## triclinic Cr7O12 (chromium oxide) (P-1, #2)
r2SCAN+U results
maximum local moment m_max: 2.23 μ_B
saturation magnetization: 1.10 T
abs((N_↑ − N_↓)/(N_↑ + N_↓)) at EF: 100 %
FM stabilisation energy against the most favourable competing order: 21 meV per magnetic atom

## tetragonal Bi2CoO2F4 (I4/mmm, #139)
r2SCAN+U+rVV10 results
net magnetization: 0.00 Bohr magnetons per atom